Simulation summary

Formula	Symmetry	Case	measured	Functional	Result
GeBi<sub>4</sub>Te<sub>7</sub>	P-3m1	-	band gap 0.22 eV (0 K)	HSE	calculated widest band gap in the vicinity of the Fermi level 0.776 eV; calculated HOMO-LUMO gap 0.776 eV
Na2CdGeO4	I-4	neutral Ge vacancy, 40-atom cell	-	DD-RSH-CAM	calculated widest band gap in the vicinity of the Fermi level 5.191 eV; calculated HOMO-LUMO gap 5.191 eV; total spin magnetic moment of the cell 4 Bohr magnetons; largest on-site spin moment 0.987 Bohr magnetons